Simulation summary

gas-phase reaction ZnMe(OSiH3) → ZnMe + OSiH3 by a collision-limit estimate on PBE0-D3(BJ) (remark: not checked against measurements) -> log10 of an upper bound on the high-pressure rate constant in s⁻¹ (200 °C) -30.6, log10 of an upper bound on the high-pressure rate constant in s⁻¹ (300 °C) -22.2, log10 of an upper bound on the high-pressure rate constant in s⁻¹ (400 °C) -16.3
the gas-phase dissociative ionization e⁻ + FeMe → Fe + CH3⁺ + 2 e⁻ by ωB97M-V//ωB97X-D3(BJ) (remark: not checked against measurements) -> thermochemical threshold energy at 0 K 11.63 eV
the aqueous cleavage of the Si-N bond of Si(NH2)F2-NH2 (a cluster model of silicon nitride) by HF2⁻, 3 further explicit waters, etchant at 1 mol/L, associative path by LC-ωPBE-D3(BJ)/SMD//B3LYP-D4 (remark: this method missed its lab check) -> Gibbs energy of the reactant complex relative to the separated reactants (25 °C) 32.2 kJ/mol, Gibbs energy of the first transition state relative to the separated reactants (Si-F forms, 25 °C) 43.6 kJ/mol, Gibbs energy of the first intermediate relative to the separated reactants (adduct, 25 °C) -0.5 kJ/mol, Gibbs energy of the second transition state relative to the separated reactants (2 H transfers, 25 °C) 2.9 kJ/mol, Gibbs energy of the second intermediate relative to the separated reactants (adduct, 25 °C) -34.5 kJ/mol, Gibbs energy of the third transition state relative to the separated reactants (Si-F forms, 25 °C) -2.6 kJ/mol
the reaction CoCl* → Co* + Cl* on Si-terminated CoSi2(111) by r²SCAN+rVV10//rev-vdW-DF2 (remark: this method puts whole depositions too far uphill) -> reaction energy (each species adsorbed separately) -0.33 eV
bond scission of adsorbed Al(CH3)F2 that gives Al(CH3)F* and F* on rhodium (211) by r²SCAN+rVV10//rev-vdW-DF2 (remark: this method puts whole depositions too far uphill; the slab's lower magnetic state isn't used) -> reaction energy (each species adsorbed separately) 0.69 eV
the gas-phase dissociation GeOI2 → GeI2 + O by ωB97M-V//ωB97X-D3(BJ) (remark: not checked against measurements) -> bond dissociation energy at 0 K 3.41 eV
ring-C6 adsorbed on Si-terminated PtSi(011) (axes b < a < c), ring-C6: a ring of bare carbon atoms by r²SCAN+rVV10//rev-vdW-DF2 (remark: the same calculation in rev-vdW-DF2 missed its lab check) -> formation energy (against CH4(g) and H2(g)) 14.18 eV
the gas-phase dissociation MoSF4 → MoSF3 + F by PBE0-D3(BJ)//ωB97X-D3(BJ) (remark: not checked against measurements) -> bond dissociation energy at 0 K 4.30 eV
Sn on free-standing divacancy graphene by RPBE on r²SCAN+rVV10 geometries (remark: the same calculation in r2SCAN+rVV10 missed its lab check; the highest hop lies on one face, not in the crossing) -> energy relative to the free atom (at the transition state for passing through) -1.12 eV, energy relative to an adatom on the pristine sheet (at the transition state for passing through) -1.14 eV
gallium arsenide [F-43m, cubic], P substituting for As at the (111) coherent twin boundary, rotation-type twin, total supercell charge 0 by r²SCAN (VASP) -> Bader charge of P (on the site nearest the fault plane) -0.8 e, shortest P-Ga distance (on the site nearest the fault plane) 2.394 Å, displacement of P off its site (on the site nearest the fault plane) 0.00 Å, Bader charge of P (far from the fault) -0.8 e, shortest P-Ga distance (far from the fault) 2.393 Å, displacement of P off its site (far from the fault) 0.00 Å
vacant O site near the boundary between Al2O3 and GaN(0001), Al2O3/GaN interface #2 (N-polar, (000-1)), 3.8 Å on the amorphous Al2O3 side, bonded to 4 Al by HSE06 hybrid DFT (remark: one site in one model; a metastable level; the glass itself may hold the carrier; this method missed its lab check) -> transition level above valence band of GaN (+1/0) 3.16 eV, transition level below conduction band of GaN (+1/0) 0.05 eV, transition level above valence band of amorphous Al2O3 (+1/0) 4.20 eV, transition level below conduction band of amorphous Al2O3 (+1/0) 1.24 eV
monoclinic HfO2(010) sandwiched between W(110) electrodes with 5.6 additional O atoms/nm², O atom (bonded to 4 Hf at 2.12 to 2.39 Å; 3.5 Å from the defect's centre; 4.1 Å into the monoclinic HfO2(010) from the electrode's outer plane) at N on O's site (1.7 Å into the monoclinic HfO2(010) from the electrode's outer plane) in a stack by PBEsol ΔSCF on r²SCAN geometries (remark: atoms' shifts narrowly missed their lab check; one small model of the interface; the oxide's binding energies are probably too high) -> core-level O 1s binding energy (from the Fermi level, calibrated to one measured line) 531.48 eV
gas-phase reaction WO2Et2 → WO2HEt + C2H4 by ωB97M-V//PBE0-D3(BJ) (remark: not checked against measurements) -> reaction enthalpy at 298 K 128.2 kJ/mol, Gibbs energy of reaction at 298 K and 1 bar 86 kJ/mol, Gibbs energy of reaction at 500 K and 1 bar 56 kJ/mol, Gibbs energy of reaction at 700 K and 1 bar 27 kJ/mol
interstitial hydrogen in amorphous indium zinc oxide (In:Zn = 1:1), charge -1, hydroxyl configuration, O coordinated to Zn at 1.93 Å and In at 2.14 Å, second-nearest O to H at 1.65 Å by r2SCAN meta-GGA (remark: a learned potential made the glass; this method's wavenumbers just missed their lab check) -> harmonic O-H stretch wavenumber 2987 cm-1, O-H bond length 1.001 Å, Bader charge of H 0.63 e
amorphous phase of In-Ga-Zn-O with 1:3:2 cation stoichiometry, O atom (neighbours Zn at 1.96 Å (which has 4 O), Ga at 1.98 Å (6 O), In at 2.19 Å (5 O), Zn at 2.28 Å (5 O)), quenched sample no. 1, free of defects, convolved with a 1 eV broadening function, energies calibrated on the observed peak of ZnO by LAK with a full core hole on r²SCAN geometries (remark: such values missed their lab check; a learned potential made the glass) -> onset of the O K-edge absorption (where the cross-section reaches 0.25 Mb) 531.87 eV, centroid of the O K-edge absorption (over 528 to 548 eV) 538.45 eV, peak energy of the O K-edge absorption (1st of 4 peaks) 534.6 eV, peak energy of the O K-edge absorption (2nd of 4 peaks) 537.8 eV, peak energy of the O K-edge absorption (3rd of 4 peaks) 540.0 eV, peak energy of the O K-edge absorption (4th of 4 peaks) 543.7 eV
NH adsorbate layer on Si-terminated IrSi(011), indexed with b < a < c, surface cell area 1.57 nm² by r²SCAN+rVV10//rev-vdW-DF2 (remark: not checked against measurements; the surface itself rearranges) -> mean formation energy per adsorbate (10.2 per nm², against NH3(g) and H2(g)) 0.25 eV
surface reaction CH3NH2* → CH3* + NH2* on the N termination of ε-phase TaN(10-11) by optB88-vdW//rev-vdW-DF2 (remark: not checked against measurements) -> reaction energy (each species adsorbed separately) -1.48 eV
InMe3 adsorbed on hydroxylated monoclinic HfO2(001), with 7.6 bridging OH per nm², adsorbed without dissociation, 0.95/nm² by r²SCAN+rVV10 (remark: not checked against measurements) -> adsorption energy (negative if bound) -1.22 eV
cyclo[CH(CH2CH3)CH2CH2CH2CH2]* + * → cyclo[C(CH2CH3)CH2CH2CH2CH2]* + H* on CoAl(110) (Al/Co-terminated) by harmonic transition-state theory on rev-vdW-DF2 (remark: this method missed its lab check on barriers) -> log10 of the forward rate constant in s⁻¹ (200 °C) 3.7, log10 of the forward rate constant in s⁻¹ (300 °C) 5.2, log10 of the forward rate constant in s⁻¹ (400 °C) 6.3, log10 of the backward rate constant in s⁻¹ (300 °C, per site at unit coverages) 7.7, log10 of the reaction probability per collision from the gas (300 °C) -5.6
Ru(0001), with a quarter layer of O in hcp hollows (2×2), surface Ru atom (bonded to 9 Ru, and to Ge of the adsorbate; 1.2 Å below the adsorbate-free surface's top heavy atom) beside reacted GeCl4 (split into Cl2Ge (on O and Ru) and 2 × Cl (on Ru)), coverage 0.99 per nm² by PBEsol ΔSCF on r²SCAN+rVV10 geometries (remark: its lab check passed, but had no case like this; other products may be lower) -> core-level Ru 3d5/2 binding energy (from the Fermi level, calibrated to one measured line) 279.76 eV, core-level Ru 3d5/2 binding-energy shift (relative to the substrate's own line) -0.23 eV
interstitial H in amorphous In-Zn oxide (In:Zn = 2:1), charge -1, with H bonded to Zn at 1.67 Å, In at 2.04 Å, and 2.61 Å from the nearest O by r2SCAN meta-GGA (remark: a learned potential made the glass; this method's wavenumbers just missed their lab check) -> highest harmonic wavenumber of H 1408 cm-1, Bader charge of H -0.46 e
Sn on Hf's site in free-standing monolayer 1T-HfSe2 by r²SCAN+rVV10 (remark: not checked against measurements) -> formation energy when neutral (from α-Sn and hcp Hf) 3.76 eV
dissociative electron ionisation of an isolated RuO2I molecule giving neutral RuOI, O⁺ and 2 outgoing electrons by PBE0-D3(BJ)//ωB97X-D3(BJ) (remark: not checked against measurements; a ground state's spin is unsure) -> thermochemical threshold energy at 0 K 18.59 eV
gaseous Mo(iPrCp)H2⁺, triplet, rearranged, cation of: dihydrido(isopropylcyclopentadienyl)molybdenum by ωB97X-D3(BJ) -> shortest Mo-C distance 2.216 Å, shortest Mo-H distance 1.785 Å